We ran an estimate of Ce³⁺'s light (r2SCAN+U ΔSCF and a learned potential's force constants, scaled to measurement) on Ba$_{4}$HfO$_{6}$ (barium hafnium oxide) in R-3c and found that its estimated Ce³⁺ 5d→4f emission energy is 1.92 eV. We ran r²SCAN on the (210) facet of Hg$_{4}$BeSe$_{5}$ (mercury beryllium selenide) in I-4 and found that its surface energy σ is 0.23 J/m2. We ran HSEsol on Ag16Cd7PdSi8Se24S8 in Cm and found that its calculated bandgap is 0.93 eV. We ran r²SCAN on α-ThSi2-type LaGe$_{2}$ and found that its shear modulus G is 18 GPa and its elastic modulus is 49 GPa. When monoclinic perovskite BiScO$_{3}$ is calculated with r²SCAN, the ion-clamped dielectric constant is 5.27, the wavenumber of the lowest optical phonon at the Γ point is 49 cm⁻¹ and the ω$_{max}$(Γ) with LO–TO splitting is 662 cm⁻¹. When Li2BiTaO6 in R3 is calculated with r2SCAN+rVV10, the mass density is 7.63 g/cm³, the decomposition energy ΔE$_{d}$ (compound minus competing phases) is 31 meV per atom and the cohesion energy is 5.26 eV atom⁻¹. When NaSr7Cu4(AsO4)7(SO4) in Pm is calculated with r2SCAN+U, the cell volume per atom is 15.2 Å3/atom. When MnSi$_{2}$(P$_{2}$O$_{7}$)$_{3}$ in P2$_{1}$/c is calculated with r2SCAN+U, the mass density is 3.21 g/cm³ and the decomposition energy ΔE$_{d}$ (compound minus competing phases) is 6 meV per atom.